{"formula": "Nb2Pd9Zn", "sg": "P4/mmm", "case": "neutral antisite Zn on the Nb sublattice, 24-atom cell, μi = μi(pure element)", "xc": "HSE06", "remark": "doubtful: it includes the strain energy of another functional's geometry", "ΔEf [eV]": -0.03}
{"formula": "Ta2Nb", "sg": "I4/mmm", "case": "neutral O interstitial, 27-atom cell, Nb-rich", "xc": "PBEsol", "ΔEf [eV]": -3.85}
{"formula": "SrZn3Ga2", "sg": "P6/mmm", "case": "neutral Zn vacancy, 36-atom cell, from the pure elements", "xc": "r2SCAN", "ΔEf [eV]": 0.56}
{"formula": "Ba4AgGe", "sg": "C2/c", "case": "neutral C interstitial defect, 24-atom cell, μi = μi(pure element)", "xc": "HSE06", "remark": "doubtful: it includes the strain energy of another functional's geometry", "ΔEf [eV]": 1.57}
{"formula": "InGa7Te2Se6", "sg": "P3m1", "case": "neutral H interstitial defect, 48-atom cell, μi = μi(pure element)", "xc": "MACE-MPA-0+D3(BJ) (machine-learned potential)", "ΔEf [eV]": 0.81}
{"formula": "VNi6In", "sg": "P4/mmm", "case": "neutral antisite In on the Ni sublattice (next to 8 Ni and 4 V), 32-atom cell, μi = μi(pure element)", "xc": "r2SCAN-L", "remark": "doubtful: it includes the strain energy of another functional's geometry", "ΔEf [eV]": 1.86}
{"formula": "Co3Pd", "sg": "P4/mmm", "case": "neutral B interstitial defect, in the palladium-rich limit, using a cell of 32 atoms", "xc": "r2SCAN", "ΔEf [eV]": 0.65}
{"formula": "Hf2Zr2MoC5", "sg": "R3m", "case": "neutral Zr vacancy (site 2 of 2), 30-atom cell, from the pure elements", "xc": "HSE06", "remark": "doubtful: it includes the strain energy of another functional's geometry", "ΔEf [eV]": 10.40}
{"formula": "AgZn7Ga4", "sg": "P-3m1", "case": "neutral antisite Ag on the Zn sublattice (site 2 of 4), 48-atom cell, μi = μi(pure element)", "xc": "PET-OMat-S (machine-learned potential)", "remark": "doubtful: it relaxed to a cell whose proportions differ from the given one's by over 8%", "ΔEf [eV]": -0.08}
{"formula": "Ga4Al4P7As", "sg": "P1", "case": "neutral H interstitial defect, 32-atom cell, μi = μi(pure element)", "xc": "HSE06", "remark": "doubtful: it includes the strain energy of another functional's geometry", "ΔEf [eV]": 2.17}
{"formula": "La2AgGa2", "sg": "C2/m", "case": "neutral vacant La site (11-fold site), 30-atom cell, μi = μi(pure element)", "xc": "SevenNet-0 (machine-learned potential)", "ΔEf [eV]": 2.21}
{"formula": "CdHg2SeTe2", "sg": "Cm", "case": "neutral Se vacancy, 36-atom cell, from the pure elements", "xc": "vdW-DF3-opt1", "remark": "doubtful: it includes the strain energy of another functional's geometry", "ΔEf [eV]": 1.67}
{"formula": "La5Ru3Al2", "sg": "I2_13", "case": "neutral vacant Al site, 40-atom cell, μi = μi(pure element)", "xc": "r2SCAN+D3(BJ)", "ΔEf [eV]": 1.84}
{"formula": "PtCuPS2", "sg": "Cmc2_1", "case": "neutral antisite Cu on the Pt sublattice, 30-atom cell, μi = μi(pure element)", "xc": "PBEsol", "ΔEf [eV]": 2.16}
{"formula": "Ca2RhIn3", "sg": "P63/mmc", "case": "neutral In interstitial, 36-atom cell, from the pure elements", "xc": "BEEF-vdW", "remark": "doubtful: it includes the strain energy of another functional's geometry", "ΔEf [eV]": 2.19}
{"formula": "Ga6N5Sb", "sg": "Pm", "case": "neutral antisite N on the Ga sublattice (site 1 of 6), 24-atom cell, μi = μi(pure element)", "xc": "PBEsol", "ΔEf [eV]": 1.69}